DFT results

amorphous TiO2 surface bearing 4.1 OH groups per nm², reaction O-H* + HfCpCl3 → O-Hf(C5H5)Cl2* + HCl (HfCpCl3 = trichloro(cyclopentadienyl)hafnium), A = 1.46 nm², P = 10 Pa by transition-state theory on r²SCAN+rVV10 (remark: this method missed its lab check on sticking probabilities; one patch of a glass that a learned potential made; with estimated vibrations) -> Arrhenius activation energy of the reaction from the adsorbed state (250 °C) 0.53 eV, log10 of the prefactor of the reaction from the adsorbed state in s⁻¹ (250 °C) 13.0, log10 of the rate constant of the reaction from the adsorbed state in s⁻¹ (250 °C) 8.0, log10 of the reverse rate constant in s⁻¹ (250 °C) 11.4, log10 of the reaction probability per collision (250 °C) 0.0
bare W(110), reaction Hf(NEtMe)4 → C12H31HfN4* + H* (by C-H scission; Hf(NEtMe)4 = tetrakis(ethylmethylamido)hafnium) at a full inhibitor layer of butanal (bound by butanal → C4H7O* + ½ H2; 4.0 per nm²), less one molecule per cell,, 1.48 nm² cell, gas at 10 Pa by transition-state theory on rev-vdW-DF2//r²SCAN+rVV10 (remark: not checked against measurements; with estimated vibrations) -> Arrhenius activation energy of the reaction from the adsorbed state (250 °C) 0.62 eV, log10 of the rate constant of the reaction from the adsorbed state in s⁻¹ (250 °C) 3.4, log10 of the reaction probability per collision (250 °C) -9.2